Calculated properties

r2SCAN predicts that Ag6 Sb2 Sr1 [P4/mmm] has a daylight through a 10 nm film of 38 %. r2SCAN+rVV10 gives B1 Cl2 Hf2 [R3̄m] a daylight through a 10 nm film of 58 %.